Computed values

ZrO2 (polar orthorhombic Pca2₁) doped with Co on 3.12% of the cation sublattice and charge-balanced by vacancies on 1.56% of O sites, fully relaxed, one Zr31CoO63 SQS, uniform shift-across (SA) switching path through Pbcm, O passing through the cation planes by r2SCAN (remark: not checked against measurements) => switching barrier 135.2 meV per formula unit, energy of the reversed state relative to the start, with the dopants left in place 0.0 meV per formula unit, spontaneous polarization (half the charge switched along c) 67.1 μC/cm²